Simulation summary

We ran r2SCAN+rVV10 on the reaction O-Si(OEt)3* + NH2 → O-Si(OEt)2(OCHMe)* + NH3 (hydrogen abstraction by a radical; following O-H* + Si(OEt)4 → O-Si(OEt)3* + EtOH; the grafted Si is bonded to one O of the surface) on α-cristobalite SiO2(101) slab with 4.9 single Si–OH groups per square nanometer of surface (1.63 nm² supercell) (remark: no other adsorption site was searched) and found that its ZPE correction to E_ads (before reaction) is 0.03 eV.